First-principles data

DFT-HSE06 predicts that CaIrNiP₂ in #119 has a density of states within about 0.2 eV of the Fermi level of 0.321 states/eV per atom, an elastic constant C11 of 214.2 GPa, an elastic constant C12 of 73.68 GPa, an elastic constant C13 of 93.75 GPa, an elastic constant C33 of 260.9 GPa and an elastic constant C44 of 86.64 GPa.
TM gives V₃Fe in #223 a density of states within about 0.2 eV of the Fermi level of 0.803 states/eV per atom.
DFT-PBEsol predicts that CaCu3B2 in P6/mmm has a density of states within about 0.2 eV of the Fermi level of 0.531 states/eV per atom, a Drude plasma energy (mean over directions) of 6.071 eV, a Drude plasma energy (in the basal plane) of 5.732 eV, a Drude plasma energy (along c) of 6.697 eV, a resistivity times mean free path, ρλ (mean over directions) of 8.072 10⁻¹⁶ Ω m² and a resistivity times mean free path, ρλ (in the basal plane) of 8.369 10⁻¹⁶ Ω m².
WC gives LaPdIrGe₂ in #119 (at the lattice parameters of LaCoIrGe₂) a density of states within about 0.2 eV of the Fermi level of 0.738 states/eV per atom.
rMGGAC predicts that MgY₃N in #221 (remark: doubtful: the average over energy may be far from the value at the Fermi level itself, and can even change the other way) has a density of states within about 0.2 eV of the Fermi level of 0.856 states/eV per atom.
vdW-DF-cx predicts that BaPdZn₂Sn in #44 (pressurized to 2 GPa) has a density of states within about 0.2 eV of the Fermi level of 0.410 states/eV per atom.
DFT-HSE06 gives GaAl₃N₃As in #38 a density of states within about 0.2 eV of the Fermi level of 0.051 states/eV per atom.
AM05 predicts that Zr2SnC MAX phase in P63/mmc has a density of states within about 0.2 eV of the Fermi level of 0.393 states/eV per atom.
r2SCAN+SOC predicts that VMoN in #129 has a density of states within about 0.2 eV of the Fermi level of 0.563 states/eV per atom.
WC gives ordered Ba₀.₅Sr₀.₅Ag₂GeSi in #38 ((001) biaxial strain, ε = +1.5%) a density of states within about 0.2 eV of the Fermi level of 0.342 states/eV per atom.
OFR2 predicts that MAX-phase Mo₂GaC (+2% uniaxial deformation along [11̄00]) has a density of states within about 0.2 eV of the Fermi level of 0.581 states/eV per atom.
DFT-PBEsol gives VNi₅ in #189 a density of states within about 0.2 eV of the Fermi level of 1.062 states/eV per atom.